Calculated properties

[a calculation of effective masses (r2SCAN on HSE06's structure, without spin-orbit coupling)] Li5BiO5 in C2/m: electron effective mass in the lightest direction = 0.52 mₑ, heaviest principal electron mass = 0.81 mₑ, electron density-of-states effective mass = 0.59 mₑ, vertical energy gap from the conduction band edge to the next band up = 3.14 eV, minimum interband spacing to the next-higher band over near-edge electron states = 3.04 eV, splitting between the spin-up and spin-down conduction band minima = 0.00 eV
[r2SCAN] orthorhombic NaLi₂As in Imm2, orthorhombic: mean atomic volume = 16.8 Å³ per atom
[r2SCAN, of the electrons alone, at long wavelengths] tetragonal RbBaCuZrO₄ in P4/nmm, tetragonal: optical refractive index = 2.062, refractive index anisotropy (Δn) = 0.092
[PBEsol, of the electrons alone, at long wavelengths] tetragonal BaTiO₃ (barium titanate) in P4mm, tetragonal: optical refractive index = 2.483, refractive index anisotropy (Δn) = 0.117 [measured: BaTiO3 (cubic, Pm-3m): refractive index = 2.4 (single crystal, approximate, above Curie point, interferometry); BaTiO3 (tetragonal, P4mm): size of the birefringence = 0.055 (single crystal, 298 K, negative, n_c - n_a = -0.055)]
[r2SCAN] AgCuS in Cmme: formation enthalpy = -0.16 eV per atom
[r2SCAN] YSn3As4 in R-3m: mean atomic volume = 24.3 Å³ per atom
[r2SCAN+rVV10] orthorhombic ZrTe₅ (zirconium pentatelluride) in Cmcm, orthorhombic: density ρ = 5.95 g/cm³, decomposition energy (negative if stable) = -19 meV per atom, cohesive energy = 3.66 eV per atom, DOS at E_F = 0.03 per eV per atom [measured: density = 6.079 g/cm³ (298 K, pycnometry)]
[r2SCAN] rhombohedral CaB₂O₂S₂ in R3̄, rhombohedral: density ρ = 2.15 g/cm³, decomposition energy (negative if stable) = 32 meV per atom, cohesive energy = 5.72 eV per atom